formula & symmetry & case & functional & result \\
\hline
ordered Sn$_{0.5}$Si$_{0.5}$O$_2$ & Cmmm & (010) face, t$_{film}$ = 6.4 Å & DFT-PBEsol & electron affinity (EA) 5.93 eV \\
GeO$_4$Ti & Cmmm & (100) face, t$_{film}$ = 9.6 Å & B3LYP & calculated band gap 3.01 eV \\